First-principles data

When L12 CuNi3 is calculated with r2SCAN, from the optical spectrum, the Drude plasma frequency is 6.53 eV.